* WPd<sub>6</sub>Cu [P4/mmm]: r2SCAN colour CIELAB (L*) 85, colour CIELAB (a*) 2, colour CIELAB (b*) 2, colour CIELAB (C*) 3
* Ba<sub>6</sub>P<sub>2</sub>NSe [P2<sub>1</sub>/c]: r2SCAN+rVV10 magnetic moment 0.10 μB per atom
* PaHfMoO<sub>6</sub> [P-31c]: HSE06 sizes of the largest moments within atomic spheres (Mo) 1.84 μB
* LiCaMnH<sub>8</sub> [I-4]: r2SCAN distance to the next valence band 1.96 eV